1. HF adsorbed on Mo(321) with an F precoverage of 10.8 nm⁻², slab area 1.11 × 10⁻¹⁴ cm² per cell: optB88-vdW//rev-vdW-DF2 (remark: the same calculation in rev-vdW-DF2 missed its lab check on clean surfaces; it binds differently on the clean surface) change in adsorbate binding energy from the clean surface (positive = weakened, negative = strengthened) 0.27 eV
2. COOH/Ru(0001) with 1.3 preadsorbed C6H5C2H5 per nm², 1.59 nm² cell, PhEt: ethylbenzene: optB88-vdW//rev-vdW-DF2 (remark: the same calculation in rev-vdW-DF2 missed its lab check on clean surfaces; the clean surface's cell may differ in width) change in adsorbate binding energy from the clean surface (positive = weakened, negative = strengthened) -0.29 eV